Relaxed structures from a DFT study of these cases:
- bis(cyclopentadienyl)dimethylhafnium adsorbed on a full inhibitor layer of bis(dimethylamino)dimethylsilane (bound by SiMe2(NMe2)2 → SiC6H17N2* + ½ H2; 1.9 per nm²) on bare Ru(0001)
- the reaction HfCp2Me2 → C12H15Hf* + H* (by C-H scission; HfCp2Me2 = bis(cyclopentadienyl)dimethylhafnium) at a full inhibitor layer of bis(dimethylamino)dimethylsilane (bound by SiMe2(NMe2)2 → SiC6H17N2* + ½ H2; 1.9 per nm²) on bare Ru(0001)
- the reaction [C6H17N2Si]* + HfCp2Me2 → Me* + [C6H17N2Si]Hf(C5H5)2Me* (HfCp2Me2 = bis(cyclopentadienyl)dimethylhafnium) at a full inhibitor layer of bis(dimethylamino)dimethylsilane (bound by SiMe2(NMe2)2 → SiC6H17N2* + ½ H2; 1.9 per nm²) on bare Ru(0001)
- bis(cyclopentadienyl)dimethylhafnium adsorbed on a full inhibitor layer of bis(dimethylamino)dimethylsilane (bound by SiMe2(NMe2)2 → SiC6H17N2* + ½ H2; 1.9 per nm²), less one molecule per cell, on bare Ru(0001)
- the reaction HfCp2Me2 → C12H15Hf* + H* (by C-H scission; HfCp2Me2 = bis(cyclopentadienyl)dimethylhafnium) at a full inhibitor layer of bis(dimethylamino)dimethylsilane (bound by SiMe2(NMe2)2 → SiC6H17N2* + ½ H2; 1.9 per nm²), less one molecule per cell, on bare Ru(0001)
- the reaction HfCp2Me2 → Hf(C5H5)Me2* + C5H5* (HfCp2Me2 = bis(cyclopentadienyl)dimethylhafnium) at a full inhibitor layer of bis(dimethylamino)dimethylsilane (bound by SiMe2(NMe2)2 → SiC6H17N2* + ½ H2; 1.9 per nm²), less one molecule per cell, on bare Ru(0001)
- the reaction [C6H17N2Si]* + HfCp2Me2 → Me* + [C6H17N2Si]Hf(C5H5)2Me* (HfCp2Me2 = bis(cyclopentadienyl)dimethylhafnium) at a full inhibitor layer of bis(dimethylamino)dimethylsilane (bound by SiMe2(NMe2)2 → SiC6H17N2* + ½ H2; 1.9 per nm²), less one molecule per cell, on bare Ru(0001)

They can include metastable forms and reference structures, such as a clean host or a free molecule. Learned potentials proposed many of the starting structures, and made any amorphous part.

A slab (C24H50HfN4Ru100Si2), relaxed in r2SCAN+rVV10 with the first 50 atoms held:
181
Lattice="13.485 0 0 -6.7425 11.6784 0 0 0 27.5" pbc="T T F"
Ru 0 1.557 6
Ru 2.697 1.557 6
Ru 5.394 1.557 6
Ru 8.091 1.557 6
Ru 10.788 1.557 6
Ru -1.349 3.893 6
Ru 1.348 3.893 6
Ru 4.045 3.893 6
Ru 6.742 3.893 6
Ru 9.439 3.893 6
Ru -2.697 6.229 6
Ru 0 6.229 6
Ru 2.697 6.229 6
Ru 5.394 6.229 6
Ru 8.091 6.229 6
Ru -4.046 8.564 6
Ru -1.349 8.564 6
Ru 1.348 8.564 6
Ru 4.045 8.564 6
Ru 6.742 8.564 6
Ru -5.394 10.9 6
Ru -2.697 10.9 6
Ru 0 10.9 6
Ru 2.697 10.9 6
Ru 5.394 10.9 6
Ru 1.348 0.779 8.126
Ru 4.045 0.779 8.126
Ru 6.742 0.779 8.126
Ru 9.439 0.779 8.126
Ru 12.136 0.779 8.126
Ru 0 3.114 8.126
Ru 2.697 3.114 8.126
Ru 5.394 3.114 8.126
Ru 8.091 3.114 8.126
Ru 10.788 3.114 8.126
Ru -1.349 5.45 8.126
Ru 1.348 5.45 8.126
Ru 4.045 5.45 8.126
Ru 6.742 5.45 8.126
Ru 9.439 5.45 8.126
Ru -2.697 7.786 8.126
Ru 0 7.786 8.126
Ru 2.697 7.786 8.126
Ru 5.394 7.786 8.126
Ru 8.091 7.786 8.126
Ru -4.046 10.121 8.126
Ru -1.349 10.121 8.126
Ru 1.348 10.121 8.126
Ru 4.045 10.121 8.126
Ru 6.742 10.121 8.126
Ru 5.391 1.56 10.249
Ru 8.094 1.554 10.243
Ru -2.707 6.225 10.236
Ru 0.011 6.225 10.232
Ru -4.058 8.571 10.246
Ru -1.345 8.582 10.234
Ru 1.351 8.557 10.232
Ru -0.002 10.882 10.25
Ru 2.702 10.901 10.208
Ru 5.399 10.905 10.25
Ru -0.006 1.56 10.265
Ru 2.7 1.557 10.251
Ru 10.804 1.562 10.255
Ru -1.35 3.872 10.272
Ru 1.346 3.889 10.252
Ru 4.062 3.894 10.275
Ru 6.728 3.9 10.272
Ru 9.443 3.889 10.254
Ru 2.699 6.227 10.263
Ru 5.396 6.217 10.255
Ru 8.084 6.231 10.254
Ru 4.036 8.563 10.265
Ru 6.74 8.565 10.252
Ru -5.396 10.903 10.255
Ru -2.697 10.897 10.257
Ru 1.384 0.755 12.274
Ru 4.021 0.779 12.281
Ru 6.778 0.758 12.271
Ru 9.405 0.763 12.267
Ru 2.705 3.105 12.274
Ru 8.105 3.101 12.264
Ru -1.348 5.441 12.259
Ru 1.362 5.458 12.278
Ru 9.427 5.454 12.274
Ru -2.716 7.784 12.282
Ru 2.672 7.804 12.323
Ru 5.364 7.82 12.279
Ru 8.099 7.817 12.275
Ru -4.081 10.133 12.322
Ru 1.389 10.145 12.338
Ru 4.028 10.089 12.276
Ru 6.738 10.103 12.287
Ru 12.134 0.742 12.373
Ru 0.026 3.124 12.373
Ru 5.41 3.079 12.399
Ru 10.763 3.122 12.371
Ru 4.024 5.46 12.372
Ru 6.776 5.489 12.378
Ru -0.063 7.724 12.396
Ru -1.351 10.169 12.398
C -1.345 7.293 14.084
H -2.454 7.661 14.122
H -1.416 6.213 14.326
H 7.771 2.824 14.465
C 10.721 3.258 14.533
C 3.941 5.451 14.534
Hf 0.352 9.167 14.545
N 12.024 0.627 14.626
H 1.504 1.448 14.603
H 2.236 3.043 14.599
N 6.842 5.758 14.642
H 5.637 7.53 14.561
H 7.4 7.797 14.639
C -1.495 10.484 14.561
H 9.888 0.752 14.671
N 5.669 3.033 14.714
N 0.162 3.106 14.657
H 0.857 5.112 14.677
H 8.919 6.059 14.718
H 3.813 10.795 14.651
H 6.912 1.331 14.799
H 4.271 1.429 14.799
H 6.028 10.352 14.824
H -2.421 11.028 14.754
H 9.794 2.844 14.939
H 10.752 4.303 14.86
H 3.067 4.902 14.897
H 3.821 6.48 14.886
H -6.216 11.594 14.912
C 1.416 2.45 15.024
C 6.576 7.17 15.004
H -5.145 9.706 14.951
H -0.715 11.124 15.036
C 10.703 0.125 15.052
C 6.949 2.397 15.051
H 8.423 4.415 15.122
H -1.142 7.674 15.123
Si 12.132 2.322 15.198
Si 5.476 4.75 15.218
C 8.159 5.456 15.237
C 6.255 11.356 15.209
C 0.226 4.447 15.282
H -1.702 9.64 15.281
C 4.625 2.25 15.428
H -0.765 4.887 15.354
H 3.378 8.92 15.467
H 3.778 2.881 15.677
C -4.444 9.763 15.773
H 1.931 6.719 15.887
H -3.795 7.644 16.009
C 2.421 8.886 15.965
H 10.651 0.076 16.147
H 1.547 2.403 16.116
H 7.186 2.498 16.122
H 6.529 7.304 16.093
C 1.649 7.719 16.175
H 0.644 4.379 16.294
H 8.178 5.726 16.3
C -3.726 8.675 16.325
H 6.191 11.328 16.303
H 2.248 0.239 16.364
H 5.019 1.836 16.362
C 1.7 9.983 16.502
C -4.106 10.921 16.516
H 2 11.018 16.495
C 0.46 8.096 16.849
C -1.249 2.26 17.075
C 5.575 4.747 17.096
C 0.493 9.493 17.056
H -0.332 7.436 17.171
C -2.966 9.157 17.402
H -0.357 1.753 17.451
H 11.369 1.751 17.503
H -1.252 3.273 17.484
H 4.717 4.227 17.528
H 6.478 4.275 17.492
H 5.549 5.769 17.482
H -0.295 10.075 17.51
C -3.196 10.55 17.516
H -2.354 8.562 18.069
H -2.787 11.201 18.278

A slab (C24H50HfN4Ru100Si2), relaxed in r2SCAN+rVV10 with the first 50 atoms held:
181
Lattice="13.485 0 0 -6.7425 11.6784 0 0 0 27.5" pbc="T T F"
Ru 0 1.557 6
Ru 2.697 1.557 6
Ru 5.394 1.557 6
Ru 8.091 1.557 6
Ru 10.788 1.557 6
Ru -1.349 3.893 6
Ru 1.348 3.893 6
Ru 4.045 3.893 6
Ru 6.742 3.893 6
Ru 9.439 3.893 6
Ru -2.697 6.229 6
Ru 0 6.229 6
Ru 2.697 6.229 6
Ru 5.394 6.229 6
Ru 8.091 6.229 6
Ru -4.046 8.564 6
Ru -1.349 8.564 6
Ru 1.348 8.564 6
Ru 4.045 8.564 6
Ru 6.742 8.564 6
Ru -5.394 10.9 6
Ru -2.697 10.9 6
Ru 0 10.9 6
Ru 2.697 10.9 6
Ru 5.394 10.9 6
Ru 1.348 0.779 8.126
Ru 4.045 0.779 8.126
Ru 6.742 0.779 8.126
Ru 9.439 0.779 8.126
Ru 12.136 0.779 8.126
Ru 0 3.114 8.126
Ru 2.697 3.114 8.126
Ru 5.394 3.114 8.126
Ru 8.091 3.114 8.126
Ru 10.788 3.114 8.126
Ru -1.349 5.45 8.126
Ru 1.348 5.45 8.126
Ru 4.045 5.45 8.126
Ru 6.742 5.45 8.126
Ru 9.439 5.45 8.126
Ru -2.697 7.786 8.126
Ru 0 7.786 8.126
Ru 2.697 7.786 8.126
Ru 5.394 7.786 8.126
Ru 8.091 7.786 8.126
Ru -4.046 10.121 8.126
Ru -1.349 10.121 8.126
Ru 1.348 10.121 8.126
Ru 4.045 10.121 8.126
Ru 6.742 10.121 8.126
Ru 2.698 1.553 10.248
Ru 8.091 1.554 10.242
Ru 1.347 3.888 10.25
Ru -2.71 6.227 10.231
Ru 0.018 6.219 10.226
Ru -1.347 8.586 10.228
Ru 1.358 8.559 10.227
Ru 6.745 8.569 10.243
Ru 0 10.881 10.249
Ru 2.706 10.899 10.205
Ru -0.009 1.561 10.277
Ru 5.389 1.556 10.254
Ru 10.803 1.562 10.251
Ru -1.35 3.871 10.267
Ru 4.062 3.892 10.267
Ru 6.73 3.9 10.271
Ru 9.443 3.889 10.251
Ru 2.699 6.228 10.259
Ru 5.397 6.215 10.251
Ru 8.082 6.23 10.263
Ru -4.057 8.579 10.257
Ru 4.035 8.562 10.259
Ru -5.391 10.903 10.265
Ru -2.702 10.891 10.277
Ru 5.401 10.907 10.258
Ru 1.367 0.773 12.282
Ru 4.025 0.789 12.283
Ru 6.774 0.756 12.267
Ru 9.413 0.765 12.267
Ru 2.707 3.097 12.268
Ru 8.101 3.108 12.263
Ru -1.343 5.451 12.255
Ru 1.37 5.451 12.277
Ru 9.417 5.455 12.274
Ru -2.714 7.781 12.268
Ru 2.685 7.798 12.321
Ru 5.368 7.817 12.278
Ru 8.088 7.798 12.268
Ru 1.401 10.142 12.334
Ru 4.036 10.08 12.277
Ru 6.71 10.11 12.285
Ru 12.119 0.752 12.387
Ru 0.013 3.13 12.372
Ru 5.407 3.07 12.394
Ru 10.754 3.144 12.355
Ru 4.018 5.445 12.355
Ru 6.765 5.487 12.385
Ru -0.051 7.716 12.371
Ru -4.073 10.135 12.423
Ru -1.316 10.159 12.391
C -1.291 7.177 14.042
H -2.359 7.589 14.132
H -1.402 6.069 14.199
H -5.34 10.017 14.264
H 9.703 1.015 14.406
H 1.177 1.335 14.543
H 7.775 2.884 14.478
C 10.644 3.419 14.502
C 3.857 5.347 14.506
H 5.431 7.452 14.497
Hf 0.499 9.06 14.514
H 2.13 2.804 14.647
C -1.311 10.392 14.563
N 11.814 0.729 14.67
N 5.67 3.004 14.703
N 0.073 3.12 14.675
H 0.891 5.08 14.717
N 6.731 5.763 14.685
H 8.829 5.935 14.742
H 7.162 7.839 14.687
H -2.232 10.953 14.702
H 3.485 11.01 14.681
H 4.477 1.263 14.801
H 6.965 1.345 14.755
H 10.736 4.471 14.797
H 2.998 4.755 14.832
H 9.695 3.075 14.919
H 3.686 6.366 14.864
C -4.434 9.977 14.891
H 5.7 10.423 14.95
C 10.411 0.371 14.959
C 1.232 2.312 15.03
C 6.964 2.405 15.04
C 6.365 7.163 15.004
H -1.001 7.439 15.091
H -4.174 7.775 15.105
H -0.539 11.02 15.059
Si 11.997 2.431 15.2
Si 5.397 4.704 15.217
C 0.256 4.433 15.335
H -1.551 9.547 15.261
C 4.655 2.169 15.384
C 8.024 5.509 15.353
C 5.877 11.405 15.404
H -6.546 11.608 15.35
H 3.719 2.708 15.475
H 8.22 4.45 15.46
H -0.699 4.932 15.478
C -4.024 8.756 15.521
H 3.463 8.923 15.61
H 2.456 0.394 15.687
C -4.116 11.021 15.829
H 2.075 6.653 15.945
H 10.194 0.495 16.031
H 1.325 2.177 16.12
H 7.181 2.48 16.118
H 6.223 7.302 16.085
C 2.487 8.839 16.067
C 1.75 7.64 16.23
H 0.721 4.304 16.32
H 8.047 5.977 16.344
H 4.99 1.886 16.389
H 5.58 11.366 16.46
C 1.704 9.898 16.591
H 1.971 10.941 16.621
C -3.443 9.046 16.743
C 0.524 7.963 16.86
C -3.508 10.458 16.936
C 12.064 2.399 17.083
C 5.45 4.685 17.1
H -0.249 7.264 17.145
C 0.496 9.355 17.086
H -3.035 8.327 17.444
H -0.542 1.89 17.488
H 11.184 1.903 17.5
H -1.424 3.419 17.475
H 4.59 4.145 17.501
H 6.351 4.225 17.515
H 5.392 5.703 17.492
H -0.323 9.907 17.524
H -3.138 10.997 17.8

A slab (C24H50HfN4Ru100Si2), relaxed in r2SCAN+rVV10 with the first 50 atoms held:
181
Lattice="13.485 0 0 -6.7425 11.6784 0 0 0 27.5" pbc="T T F"
Ru 0 1.557 6
Ru 2.697 1.557 6
Ru 5.394 1.557 6
Ru 8.091 1.557 6
Ru 10.788 1.557 6
Ru -1.349 3.893 6
Ru 1.348 3.893 6
Ru 4.045 3.893 6
Ru 6.742 3.893 6
Ru 9.439 3.893 6
Ru -2.697 6.229 6
Ru 0 6.229 6
Ru 2.697 6.229 6
Ru 5.394 6.229 6
Ru 8.091 6.229 6
Ru -4.046 8.564 6
Ru -1.349 8.564 6
Ru 1.348 8.564 6
Ru 4.045 8.564 6
Ru 6.742 8.564 6
Ru -5.394 10.9 6
Ru -2.697 10.9 6
Ru 0 10.9 6
Ru 2.697 10.9 6
Ru 5.394 10.9 6
Ru 1.348 0.779 8.126
Ru 4.045 0.779 8.126
Ru 6.742 0.779 8.126
Ru 9.439 0.779 8.126
Ru 12.136 0.779 8.126
Ru 0 3.114 8.126
Ru 2.697 3.114 8.126
Ru 5.394 3.114 8.126
Ru 8.091 3.114 8.126
Ru 10.788 3.114 8.126
Ru -1.349 5.45 8.126
Ru 1.348 5.45 8.126
Ru 4.045 5.45 8.126
Ru 6.742 5.45 8.126
Ru 9.439 5.45 8.126
Ru -2.697 7.786 8.126
Ru 0 7.786 8.126
Ru 2.697 7.786 8.126
Ru 5.394 7.786 8.126
Ru 8.091 7.786 8.126
Ru -4.046 10.121 8.126
Ru -1.349 10.121 8.126
Ru 1.348 10.121 8.126
Ru 4.045 10.121 8.126
Ru 6.742 10.121 8.126
Ru 2.693 1.561 10.246
Ru 5.398 1.564 10.236
Ru 8.089 1.56 10.24
Ru 2.704 6.222 10.247
Ru 5.399 6.22 10.25
Ru -4.045 8.551 10.247
Ru -1.358 8.556 10.242
Ru 6.743 8.569 10.248
Ru -5.4 10.905 10.241
Ru -2.694 10.902 10.242
Ru 0.002 10.903 10.24
Ru 2.696 10.896 10.246
Ru 5.393 10.902 10.244
Ru -0.013 1.559 10.265
Ru 10.802 1.559 10.25
Ru -1.342 3.881 10.255
Ru 1.344 3.889 10.25
Ru 4.059 3.892 10.261
Ru 6.729 3.903 10.273
Ru 9.446 3.892 10.255
Ru -2.703 6.232 10.25
Ru -0.007 6.235 10.265
Ru 8.088 6.226 10.263
Ru 1.346 8.558 10.257
Ru 4.042 8.563 10.258
Ru 1.384 0.754 12.278
Ru 4.017 0.785 12.271
Ru 6.769 0.757 12.267
Ru 9.401 0.767 12.264
Ru 2.695 3.087 12.269
Ru 8.102 3.12 12.268
Ru -1.345 5.441 12.281
Ru 4.01 5.45 12.344
Ru 1.348 5.465 12.27
Ru 9.448 5.462 12.303
Ru 2.692 7.798 12.292
Ru 5.385 7.818 12.281
Ru 8.111 7.826 12.299
Ru -1.344 10.144 12.297
Ru 1.384 10.139 12.286
Ru 4.025 10.08 12.281
Ru 6.76 10.105 12.286
Ru -4.094 10.16 12.278
Ru 12.122 0.721 12.379
Ru 0.019 3.11 12.386
Ru 5.404 3.075 12.384
Ru 10.756 3.122 12.352
Ru 6.755 5.489 12.391
Ru 0.014 7.789 12.35
Ru -2.676 7.811 12.465
H -4.038 7.041 13.402
C -1.572 8.583 14.061
H 7.728 3.078 14.479
C 10.546 3.131 14.495
C 3.746 5.362 14.482
H 5.301 7.442 14.493
H -2.419 10.646 14.479
C -1.571 9.975 14.556
H 9.823 0.504 14.678
N 11.966 0.538 14.656
N 5.625 3.013 14.663
N -0.003 3.083 14.675
N 6.638 5.776 14.706
H 7.023 7.851 14.721
C -0.421 7.988 14.746
H 3.862 10.595 14.69
H 4.797 1.096 14.822
H 1.46 1.548 14.824
H 7.051 1.468 14.752
H 9.635 2.633 14.838
H 2.907 4.725 14.767
H -0.984 4.959 14.794
H 0.789 5.033 14.751
H -0.198 6.934 14.786
H 10.511 4.151 14.892
H 3.517 6.352 14.896
H 6.09 10.318 14.88
H -6.23 11.629 14.918
C 6.959 2.525 15.03
H 2.038 3.189 15.015
C 6.226 7.164 15.023
H 3.654 2.4 15.13
C -0.069 4.479 15.149
C 3.933 11.622 15.077
Si 11.974 2.254 15.186
H 8.393 4.649 15.168
Si 5.286 4.704 15.188
H 8.586 6.385 15.184
H -4.691 9.739 15.197
C 6.261 11.34 15.243
C 4.675 2.078 15.295
C 1.219 2.516 15.262
C 7.905 5.576 15.442
C -0.465 10.171 15.45
C 0.234 8.97 15.548
H -2.74 6.098 15.572
H -0.228 11.09 15.97
H 7.159 2.632 16.108
H 6.041 7.295 16.1
H -0.04 4.53 16.246
H 1.111 8.796 16.153
C -4.341 9.709 16.225
H 3.859 11.579 16.173
H 6.209 11.336 16.34
H 4.869 1.989 16.374
H 1.15 2.437 16.356
H -3.218 11.624 16.429
H 7.736 5.591 16.527
C -2.497 6.469 16.573
Hf -2.108 8.667 16.565
H -1.557 5.999 16.881
C -3.554 10.698 16.871
H 8.374 7.761 16.969
C 11.97 2.236 17.07
C 5.261 4.643 17.074
C -4.559 8.666 17.154
H -3.272 6.133 17.266
H 11.033 1.795 17.423
H 4.333 4.172 17.408
H -0.696 1.687 17.54
H -1.498 3.26 17.451
H 6.091 4.098 17.53
H 5.263 5.653 17.492
H 0.073 7.838 18.145
C -3.274 10.253 18.18
C -0.741 8.544 18.343
C -3.889 8.993 18.351
H -0.272 9.501 18.601
H -2.669 10.766 18.912
H -1.269 8.194 19.235
H -3.829 8.373 19.233

A slab (C24H50HfN4Ru100Si2), relaxed in r2SCAN+rVV10 with the first 50 atoms held:
181
Lattice="13.485 0 0 -6.7425 11.6784 0 0 0 27.5" pbc="T T F"
Ru 0 1.557 6
Ru 2.697 1.557 6
Ru 5.394 1.557 6
Ru 8.091 1.557 6
Ru 10.788 1.557 6
Ru -1.349 3.893 6
Ru 1.348 3.893 6
Ru 4.045 3.893 6
Ru 6.742 3.893 6
Ru 9.439 3.893 6
Ru -2.697 6.229 6
Ru 0 6.229 6
Ru 2.697 6.229 6
Ru 5.394 6.229 6
Ru 8.091 6.229 6
Ru -4.046 8.564 6
Ru -1.349 8.564 6
Ru 1.348 8.564 6
Ru 4.045 8.564 6
Ru 6.742 8.564 6
Ru -5.394 10.9 6
Ru -2.697 10.9 6
Ru 0 10.9 6
Ru 2.697 10.9 6
Ru 5.394 10.9 6
Ru 1.348 0.779 8.126
Ru 4.045 0.779 8.126
Ru 6.742 0.779 8.126
Ru 9.439 0.779 8.126
Ru 12.136 0.779 8.126
Ru 0 3.114 8.126
Ru 2.697 3.114 8.126
Ru 5.394 3.114 8.126
Ru 8.091 3.114 8.126
Ru 10.788 3.114 8.126
Ru -1.349 5.45 8.126
Ru 1.348 5.45 8.126
Ru 4.045 5.45 8.126
Ru 6.742 5.45 8.126
Ru 9.439 5.45 8.126
Ru -2.697 7.786 8.126
Ru 0 7.786 8.126
Ru 2.697 7.786 8.126
Ru 5.394 7.786 8.126
Ru 8.091 7.786 8.126
Ru -4.046 10.121 8.126
Ru -1.349 10.121 8.126
Ru 1.348 10.121 8.126
Ru 4.045 10.121 8.126
Ru 6.742 10.121 8.126
Ru 2.693 1.561 10.245
Ru 5.396 1.563 10.238
Ru 8.088 1.56 10.243
Ru -2.703 6.233 10.247
Ru 2.701 6.222 10.247
Ru -4.042 8.55 10.247
Ru -1.361 8.555 10.246
Ru -5.401 10.905 10.244
Ru -2.69 10.906 10.239
Ru 0.001 10.904 10.24
Ru 2.695 10.896 10.246
Ru 5.387 10.905 10.243
Ru -0.014 1.561 10.265
Ru 10.801 1.558 10.251
Ru -1.343 3.88 10.256
Ru 1.342 3.89 10.251
Ru 4.06 3.893 10.262
Ru 6.731 3.905 10.276
Ru 9.448 3.894 10.258
Ru -0.007 6.232 10.264
Ru 5.398 6.219 10.25
Ru 8.089 6.223 10.259
Ru 1.347 8.559 10.253
Ru 4.041 8.563 10.256
Ru 6.746 8.567 10.251
Ru 1.387 0.769 12.278
Ru 4.011 0.789 12.274
Ru 6.767 0.756 12.267
Ru 9.402 0.763 12.265
Ru 2.696 3.088 12.267
Ru 8.105 3.119 12.269
Ru -1.36 5.446 12.278
Ru 4.008 5.448 12.346
Ru 1.347 5.463 12.271
Ru 9.456 5.486 12.292
Ru 0.014 7.789 12.347
Ru 2.691 7.799 12.289
Ru 5.375 7.814 12.28
Ru 8.135 7.796 12.299
Ru -1.345 10.141 12.298
Ru 1.379 10.137 12.287
Ru 4.022 10.079 12.281
Ru 6.735 10.114 12.297
Ru -4.077 10.159 12.289
Ru 12.119 0.726 12.381
Ru 0.018 3.111 12.386
Ru 5.407 3.077 12.386
Ru 10.754 3.125 12.356
Ru 6.754 5.496 12.388
Ru -2.693 7.789 12.429
H -5.387 9.361 13.373
C -1.608 8.545 14.051
H 7.742 3.103 14.489
C 10.544 3.14 14.499
C 3.754 5.353 14.488
H 5.272 7.452 14.466
C -1.593 9.941 14.545
H -2.445 10.61 14.507
H 9.807 0.528 14.656
N 11.95 0.549 14.666
N 5.639 3.023 14.663
N 0.002 3.08 14.674
N 6.637 5.804 14.675
H 6.986 7.885 14.735
C -0.429 7.954 14.702
H 3.836 10.614 14.696
H 1.46 1.539 14.813
H 7.077 1.486 14.753
H 9.635 2.64 14.846
H 2.928 4.699 14.774
H -0.97 4.958 14.802
H 0.804 5.025 14.751
H -0.217 6.899 14.764
H 4.833 1.099 14.854
H 10.509 4.159 14.893
H 3.506 6.338 14.902
H 6.059 10.325 14.917
C 6.975 2.542 15.034
H 2.043 3.176 15.012
H 8.607 6.432 15.013
C 6.196 7.182 15.005
H -6.256 11.633 14.96
H 3.669 2.393 15.111
H 8.402 4.695 15.135
C 3.907 11.644 15.073
Si 11.972 2.265 15.19
C -0.056 4.475 15.152
Si 5.306 4.715 15.184
C 4.691 2.09 15.301
C 1.222 2.505 15.256
C 6.23 11.349 15.273
C 7.934 5.645 15.363
H -4.569 10.004 15.369
C -0.457 10.139 15.404
H -2.751 6.086 15.532
C 0.249 8.943 15.481
H -0.203 11.061 15.909
H 7.168 2.648 16.113
H 5.986 7.29 16.081
H 1.148 8.773 16.054
H -0.02 4.523 16.25
H 3.814 11.615 16.169
H 1.155 2.421 16.35
H 4.869 2.03 16.385
C -4.206 9.847 16.377
H 6.163 11.356 16.369
H 7.816 5.733 16.452
C -2.524 6.431 16.545
Hf -2.051 8.614 16.566
H -2.92 11.632 16.743
H -1.606 5.928 16.869
H 8.375 7.894 16.927
C 11.979 2.261 17.075
C 5.32 4.669 17.07
C -3.328 10.698 17.098
H -3.325 6.106 17.213
C -4.49 8.732 17.196
H 11.077 1.765 17.442
H -1.553 3.29 17.441
H 4.418 4.167 17.429
H -0.651 1.772 17.546
H 6.18 4.161 17.513
H 5.293 5.681 17.48
H 0.175 7.64 17.991
C -0.599 8.367 18.264
C -3.78 8.883 18.407
C -3.068 10.101 18.351
H -0.08 9.289 18.551
H -2.415 10.488 19.118
H -1.103 7.988 19.159
H -3.751 8.171 19.218

A slab (C12H34N4Ru100Si2), relaxed in r2SCAN+rVV10 with the first 50 atoms held:
152
Lattice="13.485 0 0 -6.7425 11.6784 0 0 0 25" pbc="T T F"
Ru 0 1.557 6
Ru 2.697 1.557 6
Ru 5.394 1.557 6
Ru 8.091 1.557 6
Ru 10.788 1.557 6
Ru -1.349 3.893 6
Ru 1.348 3.893 6
Ru 4.045 3.893 6
Ru 6.742 3.893 6
Ru 9.439 3.893 6
Ru -2.697 6.229 6
Ru 0 6.229 6
Ru 2.697 6.229 6
Ru 5.394 6.229 6
Ru 8.091 6.229 6
Ru -4.046 8.564 6
Ru -1.349 8.564 6
Ru 1.348 8.564 6
Ru 4.045 8.564 6
Ru 6.742 8.564 6
Ru -5.394 10.9 6
Ru -2.697 10.9 6
Ru 0 10.9 6
Ru 2.697 10.9 6
Ru 5.394 10.9 6
Ru 1.348 0.779 8.126
Ru 4.045 0.779 8.126
Ru 6.742 0.779 8.126
Ru 9.439 0.779 8.126
Ru 12.136 0.779 8.126
Ru 0 3.114 8.126
Ru 2.697 3.114 8.126
Ru 5.394 3.114 8.126
Ru 8.091 3.114 8.126
Ru 10.788 3.114 8.126
Ru -1.349 5.45 8.126
Ru 1.348 5.45 8.126
Ru 4.045 5.45 8.126
Ru 6.742 5.45 8.126
Ru 9.439 5.45 8.126
Ru -2.697 7.786 8.126
Ru 0 7.786 8.126
Ru 2.697 7.786 8.126
Ru 5.394 7.786 8.126
Ru 8.091 7.786 8.126
Ru -4.046 10.121 8.126
Ru -1.349 10.121 8.126
Ru 1.348 10.121 8.126
Ru 4.045 10.121 8.126
Ru 6.742 10.121 8.126
Ru 2.694 1.555 10.245
Ru 8.092 1.561 10.246
Ru 10.792 1.556 10.229
Ru 1.343 3.897 10.25
Ru -2.696 6.238 10.245
Ru 5.398 6.221 10.25
Ru -1.35 8.566 10.245
Ru -5.396 10.902 10.249
Ru 5.393 10.905 10.25
Ru -0.007 1.554 10.251
Ru 5.395 1.559 10.25
Ru -1.352 3.881 10.254
Ru 4.06 3.895 10.251
Ru 6.74 3.903 10.276
Ru 9.44 3.878 10.262
Ru 0.002 6.233 10.257
Ru 2.703 6.229 10.252
Ru 8.078 6.232 10.269
Ru -4.049 8.562 10.255
Ru 1.346 8.571 10.256
Ru 4.041 8.572 10.251
Ru 6.747 8.571 10.251
Ru -2.696 10.904 10.256
Ru 0.001 10.901 10.251
Ru 2.699 10.901 10.257
Ru 6.76 0.744 12.284
Ru 1.351 0.756 12.293
Ru 4.033 0.751 12.293
Ru 9.444 0.783 12.299
Ru 12.132 0.762 12.295
Ru 0.04 3.08 12.325
Ru 2.686 3.082 12.267
Ru 8.096 3.086 12.294
Ru 3.99 5.436 12.314
Ru 9.45 5.45 12.307
Ru -1.355 5.459 12.308
Ru 1.337 5.491 12.292
Ru -2.699 7.834 12.298
Ru 0.009 7.806 12.302
Ru 2.662 7.815 12.29
Ru 5.38 7.821 12.292
Ru 8.119 7.827 12.289
Ru -4.048 10.12 12.308
Ru -1.346 10.112 12.304
Ru 1.352 10.131 12.312
Ru 4.042 10.141 12.305
Ru 6.746 10.143 12.302
Ru 5.401 3.074 12.376
Ru 10.79 3.166 12.377
Ru 6.723 5.491 12.398
C 10.834 4.558 14.028
H -1.788 5.35 14.131
H 9.907 5.223 14.185
H 0.282 2.966 14.331
H 5.008 7.385 14.316
C 3.521 5.227 14.402
N 5.454 2.984 14.634
H 7.588 2.969 14.642
H 2.738 4.485 14.62
H 10.295 1.539 14.665
N 6.418 5.798 14.676
H 6.716 7.896 14.651
H 4.548 1.078 14.769
H 6.816 1.389 14.83
H 3.17 6.169 14.839
H 3.41 2.427 14.91
C 5.929 7.179 14.904
C 6.744 2.448 15.109
Si 5.092 4.673 15.146
H 8.365 6.423 15.144
H -0.806 1.814 15.184
C 4.408 2.085 15.186
H 0.533 5.249 15.219
C -0.11 2.635 15.351
H 8.087 4.695 15.417
C 7.642 5.683 15.497
C 10.049 1.464 15.731
H 9.054 1.009 15.812
H 0.791 2.248 15.845
Si 11.094 4.06 15.84
H 5.645 7.347 15.954
N -0.69 3.727 16.062
H 10.765 0.769 16.195
H 6.84 2.53 16.201
C 0.255 4.823 16.201
H 4.488 2.019 16.279
N 10.065 2.777 16.353
H -2.404 6.473 16.394
H 7.417 5.891 16.551
H 1.175 4.462 16.677
H -0.154 5.624 16.814
C -2.742 5.563 16.898
C 5.054 4.657 17.028
H 9.676 5.679 17.091
H 4.162 4.127 17.371
H 4.978 5.676 17.416
H 5.922 4.191 17.5
C 9.701 2.682 17.759
H 8.717 2.205 17.855
H -2.236 5.508 17.864
H 9.644 3.666 18.222
H 10.415 2.073 18.333
